Computed values

When Mg substituting for Sc (site 3 of 3) in InSc3N4 [Pmm2] (under +2% of biaxial strain in the (001) plane ({10-10} on the underlying hexagonal axes), 1 in 12) is calculated with DFT-r2SCAN, the substitutional energy is 3.52 eV. When the Ga_Mg defect in Mg2Mn3AlSe8 [R-3m] (1 in 4) is calculated with SevenNet-0 (machine-learned potential), the substitutional energy is 1.05 eV. When the Cu_Co defect in MnP-type CoP (1 in 16) is calculated with LAK (remark: doubtful: it includes the strain energy of another functional's geometry), the substitutional energy is 1.48 eV. We ran DFT-PBEsol on the Pb_Cu defect in Cu2ZnSnSe4 [I-42m] (1 in 8) and found that its substitutional energy is 1.07 eV.